First-principles data

With BEEF-vdW, we obtain for MgPd4Zn2Ga [#65] a density of states within about 0.4 eV of the Fermi level of 0.320 states/eV per atom. Calculations on Fe2CoPd [Cmmm] (+1.5% biaxial strain in the (001) plane) with PBEsol yield a longest distance from Pd to its first shell of neighbours of 3.216 Å and a strain normal to the (001) plane of -1.290 %.